Computed values

Task: estimate the mTASK result for 4H-SnS2 (P63mc).
Answer: median energy of the optical transitions 7.298 eV

Task: estimate the rSCAN result for argyrodite Li$_6$PO$_5$Cl.
Answer: median energy of the optical transitions 11.64 eV

Q: What does PBEsol+D3(BJ) give for ordered In$_{0.5}$Al$_{0.5}$Cl$_3$ (C2) (uniaxial [100] strain of +1.5%)?
A: The median energy of the optical transitions is 8.979 eV, the energy relative to the unstrained cell is 0.477 meV/atom and the uniaxial stress, positive in tension is 0.670 GPa.

Q: What does DFT (r2SCAN) give for Ba$_2$Mg$_2$SiGe (Pmc2$_1$)?
A: The median energy of the optical transitions is 1.989 eV.

Task: estimate the r2SCAN+rVV10 result for BNH$_5$I (Cmc2$_1$).
Answer: median energy of the optical transitions 8.294 eV

Q: What does optPBE-vdW give for scandium chloride (Pmmn)?
A: The median energy of the optical transitions is 6.801 eV.

Task: estimate the rev-vdW-DF2 result for BaAs$_2$Nb$_2$O$_9$ (I4/mmm).
Answer: median energy of the optical transitions 5.324 eV

Task: estimate the rev-vdW-DF2 result for SnMgSe2 (Pmmn).
Answer: median energy of the optical transitions 2.349 eV

Task: estimate the DFT (PBEsol) result for hafnium germanate (Cmmm) (-3.6% biaxial strain in (100), no Poisson relaxation).
Answer: median energy of the optical transitions 9.875 eV, energy relative to the unstrained cell 59.40 meV/atom and mean in-plane stress, positive in tension -25.87 GPa

Task: estimate the HSE06+BSE result for SbSeBr (P3m1).
Answer: median energy of the optical transitions 3.401 eV

Q: What does DFT (PBEsol) give for HfTi2SiO8 (Pmmn)?
A: The median energy of the optical transitions is 6.342 eV.

Q: What does DFT (PBEsol) give for Ga$_2$Al$_2$NAs$_3$ (P$\bar{4}$m2)?
A: The median energy of the optical transitions is 4.157 eV.

Task: estimate the DFT (r2SCAN) result for chalcopyrite silver gallium selenide (I$\bar{4}$2d) (strained +2.25% in shear between [001] and [110]).
Answer: median energy of the optical transitions 4.833 eV, energy relative to the unstrained cell 0.843 meV/atom and shear stress 0.476 GPa

Task: estimate the DFT (r2SCAN) result for ordered Cd$_{0.25}$Zn$_{0.75}$O (P$\bar{4}$m2) ((001) biaxial strain, ε = -0.75%).
Answer: median energy of the optical transitions 5.214 eV, energy relative to the unstrained cell 0.327 meV/atom and mean in-plane stress, positive in tension -0.569 GPa

Q: What does HSE06+BSE give for SnZnSi$_2$O$_6$ (R3)?
A: The median energy of the optical transitions is 7.789 eV.

Task: estimate the DFT (r2SCAN) result for tetragonal tungsten trioxide (P4/ncc).
Answer: median energy of the optical transitions 5.148 eV

Q: What does DFT (r2SCAN) give for ordered GeTe$_{0.5}$S$_{1.5}$ (C2)?
A: The median energy of the optical transitions is 5.210 eV.

Task: estimate the DFT (PBEsol) result for Sn3GeO8 (Immm).
Answer: median energy of the optical transitions 8.318 eV

Task: estimate the DFT (PBEsol) result for magnesium boron nitride (P4/mmm) ((001) biaxial strain, ε = -2%).
Answer: median energy of the optical transitions 6.646 eV, energy relative to the unstrained cell 8.300 meV/atom and mean in-plane stress, positive in tension -6.365 GPa

Q: What does HSE06+BSE give for NaLiRaSnSe$_4$ (I$\bar{4}$) ((001) biaxial strain, ε = -2.4%)?
A: The median energy of the optical transitions is 5.519 eV.

Q: What does mTASK give for Mg$_2$SnSiAs$_4$ (I$\bar{4}$) (+2% biaxial strain in (100), no Poisson relaxation)?
A: The median energy of the optical transitions is 5.277 eV.

Q: What does GW (G₀W₀@HSE06) give for SiC2N4 (Pn-3m) (+1.2% biaxial strain in the (111) plane)?
A: The median energy of the optical transitions is 9.949 eV.

Q: What does MGGAC give for CsCaSbCl$_6$ (P312) ((0001) biaxial strain, ε = +0.5%)?
A: The median energy of the optical transitions is 8.866 eV.

Q: What does PBEsol+D3 give for Na$_2$HCl (P4/mmm)?
A: The median energy of the optical transitions is 6.994 eV.

Task: estimate the DD-RSH-CAM result for KBrI6 (R-3m) (remark: doubtful).
Answer: median energy of the optical transitions 4.234 eV

Q: What does rev-vdW-DF2 give for molybdenum trioxide-II (P2$_1$/m) (-1.5% biaxial strain in (001), no Poisson relaxation)?
A: The median energy of the optical transitions is 5.145 eV, the energy relative to the unstrained cell is 5.751 meV/atom and the mean in-plane stress, positive in tension is -4.572 GPa.

Task: estimate the r2SCAN+rVV10 result for LaSO (Cmce).
Answer: median energy of the optical transitions 7.266 eV

Q: What does mBJ give for Cs4BiAsO5 (Cm)?
A: The median energy of the optical transitions is 9.419 eV.

Q: What does PBEsol0 give for YInCl$_6$ (C2/m)?
A: The median energy of the optical transitions is 10.84 eV.

Q: What does hybrid DFT (HSE06) give for silver indium telluride (Pmc2$_1$)?
A: The median energy of the optical transitions is 4.419 eV.

Q: What does DFT (r2SCAN) give for pyrite-type GeN$_2$ (Pa$\bar{3}$) (uniaxial [111] strain of -3%)?
A: The median energy of the optical transitions is 9.021 eV, the energy relative to the unstrained cell is 15.86 meV/atom and the uniaxial stress, positive in tension is -19.41 GPa.

Q: What does TM give for ordered Cd$_{0.75}$Hg$_{0.25}$S (R3m)?
A: The median energy of the optical transitions is 5.051 eV.